Simulation summary

| compound | space group | method | result |
|---|---|---|---|
| LaYO2Te | I4mm, #107 | r2SCAN meta-GGA | rms displacement along one axis at 0 K (La) 0.033 Å; rms displacement along one axis at 0 K (Y) 0.037 Å; rms displacement along one axis at 0 K (O) 0.055 Å; rms displacement along one axis at 0 K (Te) 0.042 Å |
| Cs3BiO3 | P213 | r²SCAN+rVV10 | rms displacement along one axis at 0 K (Cs) 0.047 Å; rms displacement along one axis at 0 K (Bi) 0.038 Å; rms displacement along one axis at 0 K (O) 0.074 Å |
| YZnSn2 | P4/nmm, #129 | r2SCAN meta-GGA | rms displacement along one axis at 0 K (Y) 0.041 Å; rms displacement along one axis at 0 K (Zn) 0.057 Å; rms displacement along one axis at 0 K (Sn) 0.045 Å |
| Ta2Ni3S8 | Pbam | r2SCAN meta-GGA | rms displacement along one axis at 0 K (Ni) 0.041 Å; rms displacement along one axis at 0 K (Ta) 0.029 Å; rms displacement along one axis at 0 K (S) 0.047 Å |
| LaCrTeO6 | P-31c, #163 | r²SCAN+U | rms displacement along one axis at 0 K (La) 0.035 Å; rms displacement along one axis at 0 K (Cr) 0.037 Å; rms displacement along one axis at 0 K (Te) 0.029 Å; rms displacement along one axis at 0 K (O) 0.056 Å |
| Ca2Hf3O8 | C2/m, #12 | r2SCAN meta-GGA | rms displacement along one axis at 0 K (Ca) 0.047 Å; rms displacement along one axis at 0 K (Hf) 0.029 Å; rms displacement along one axis at 0 K (O) 0.054 Å |
| ZnInGaSe4 | I-4, #82 | r²SCAN+rVV10 | rms displacement along one axis at 0 K (Zn) 0.049 Å; rms displacement along one axis at 0 K (In) 0.041 Å; rms displacement along one axis at 0 K (Ga) 0.044 Å; rms displacement along one axis at 0 K (Se) 0.043 Å |
| CaCu2S2 | P-3m1 | r2SCAN meta-GGA | rms displacement along one axis at 0 K (Ca) 0.050 Å; rms displacement along one axis at 0 K (Cu) 0.055 Å; rms displacement along one axis at 0 K (S) 0.050 Å |
| KTlBr4 | Pnna, #52 | r²SCAN+rVV10 | rms displacement along one axis at 0 K (K) 0.071 Å; rms displacement along one axis at 0 K (Tl) 0.045 Å; rms displacement along one axis at 0 K (Br) 0.062 Å |
| PbSbF7 | P-1, #2 | r²SCAN+rVV10 | rms displacement along one axis at 0 K (Pb) 0.039 Å; rms displacement along one axis at 0 K (Sb) 0.035 Å; rms displacement along one axis at 0 K (F) 0.067 Å |
| Zn3InGaO6 | R3m, #160 | r2SCAN meta-GGA | rms displacement along one axis at 0 K (Zn) 0.042 Å; rms displacement along one axis at 0 K (In) 0.033 Å; rms displacement along one axis at 0 K (Ga) 0.036 Å; rms displacement along one axis at 0 K (O) 0.053 Å |
| AlSbO4 | I41md | r2SCAN meta-GGA | rms displacement along one axis at 0 K (Al) 0.043 Å; rms displacement along one axis at 0 K (Sb) 0.027 Å; rms displacement along one axis at 0 K (O) 0.050 Å |
| Sb4Se3S3 | Pmc21 | r²SCAN+rVV10 | rms displacement along one axis at 0 K (Sb) 0.045 Å; rms displacement along one axis at 0 K (Se) 0.046 Å; rms displacement along one axis at 0 K (S) 0.057 Å |
| CoO | R-3m, #166 | r²SCAN+U | rms displacement along one axis at 0 K (Co) 0.039 Å; rms displacement along one axis at 0 K (O) 0.055 Å |
| Zn2As2O7 | C2/c, #15 | r2SCAN meta-GGA | rms displacement along one axis at 0 K (Zn) 0.044 Å; rms displacement along one axis at 0 K (As) 0.036 Å; rms displacement along one axis at 0 K (O) 0.062 Å |
| Ba2Pd(AsO4)2 | C2/m, #12 | r2SCAN meta-GGA | rms displacement along one axis at 0 K (Ba) 0.039 Å; rms displacement along one axis at 0 K (Pd) 0.036 Å; rms displacement along one axis at 0 K (As) 0.038 Å; rms displacement along one axis at 0 K (O) 0.063 Å |
| LaMg2H7 | P41212, #92 | r2SCAN meta-GGA | rms displacement along one axis at 0 K (La) 0.034 Å; rms displacement along one axis at 0 K (Mg) 0.058 Å; rms displacement along one axis at 0 K (H) 0.139 Å |
| NaHgF3 | P213, #198 | r2SCAN meta-GGA | rms displacement along one axis at 0 K (Na) 0.065 Å; rms displacement along one axis at 0 K (Hg) 0.038 Å; rms displacement along one axis at 0 K (F) 0.071 Å |
| NiAlCr4S8 | F-43m, #216 | r2SCAN meta-GGA | rms displacement along one axis at 0 K (Ni) 0.045 Å; rms displacement along one axis at 0 K (Al) 0.049 Å; rms displacement along one axis at 0 K (Cr) 0.041 Å; rms displacement along one axis at 0 K (S) 0.047 Å |
| UO2Cl2 | Pnma | r2SCAN meta-GGA | rms displacement along one axis at 0 K (U) 0.032 Å; rms displacement along one axis at 0 K (O) 0.069 Å; rms displacement along one axis at 0 K (Cl) 0.062 Å |
| MgHfO3 | R-3, #148 | r2SCAN meta-GGA | rms displacement along one axis at 0 K (Mg) 0.050 Å; rms displacement along one axis at 0 K (Hf) 0.028 Å; rms displacement along one axis at 0 K (O) 0.053 Å |
| Cs2PaCl6 | Fm-3m | r²SCAN+rVV10 | rms displacement along one axis at 0 K (Cs) 0.053 Å; rms displacement along one axis at 0 K (Pa) 0.038 Å; rms displacement along one axis at 0 K (Cl) 0.070 Å |
| Pd2In3 | P-3m1, #164 | r2SCAN meta-GGA | rms displacement along one axis at 0 K (Pd) 0.040 Å; rms displacement along one axis at 0 K (In) 0.039 Å |
| V5Si3 | I4/mcm | r2SCAN meta-GGA | rms displacement along one axis at 0 K (V) 0.039 Å; rms displacement along one axis at 0 K (Si) 0.045 Å |
| ZrOs | Pm-3m, #221 | r2SCAN meta-GGA | rms displacement along one axis at 0 K (Zr) 0.032 Å; rms displacement along one axis at 0 K (Os) 0.027 Å |
| β′-AgZn | Pm-3m, #221 | r2SCAN meta-GGA | rms displacement along one axis at 0 K (Ag) 0.045 Å; rms displacement along one axis at 0 K (Zn) 0.051 Å |
| TbPd2Ge2 | I4/mmm, #139 | r2SCAN meta-GGA | rms displacement along one axis at 0 K (Tb) 0.037 Å; rms displacement along one axis at 0 K (Pd) 0.041 Å; rms displacement along one axis at 0 K (Ge) 0.041 Å |
| Aurivillius-phase SrBi2Ta2O9 | Cmc21, #36 | r2SCAN meta-GGA | rms displacement along one axis at 0 K (Sr) 0.039 Å; rms displacement along one axis at 0 K (Bi) 0.033 Å; rms displacement along one axis at 0 K (Ta) 0.027 Å; rms displacement along one axis at 0 K (O) 0.059 Å |
| Ba2Mn(OH)6 | P21/c, #14 | r²SCAN+U | rms displacement along one axis at 0 K (Ba) 0.040 Å; rms displacement along one axis at 0 K (Mn) 0.048 Å; rms displacement along one axis at 0 K (O) 0.071 Å; rms displacement along one axis at 0 K (H) 0.143 Å |
| AlB2-type VB2 | P6/mmm | r2SCAN meta-GGA | rms displacement along one axis at 0 K (V) 0.035 Å; rms displacement along one axis at 0 K (B) 0.051 Å |
| YCrTeO6 | P-31c, #163 | r²SCAN+U | rms displacement along one axis at 0 K (Y) 0.036 Å; rms displacement along one axis at 0 K (Cr) 0.036 Å; rms displacement along one axis at 0 K (Te) 0.028 Å; rms displacement along one axis at 0 K (O) 0.053 Å |
| BiIn2IrO8 | Cmmm, #65 | r2SCAN meta-GGA | rms displacement along one axis at 0 K (Bi) 0.027 Å; rms displacement along one axis at 0 K (In) 0.033 Å; rms displacement along one axis at 0 K (Ir) 0.025 Å; rms displacement along one axis at 0 K (O) 0.057 Å |